Simulation summary

formula, case, method, remark, "ΔE_seg, most stable site, referenced to the like site in bulk NiAl (negative for binding) [eV]"
W substituting for Al at the Σ5 (210)[001] symmetric tilt grain boundary in CsCl-type NiAl, 1.36 solute atoms per nm², DFT-PBEsol, not checked against measurements, -0.82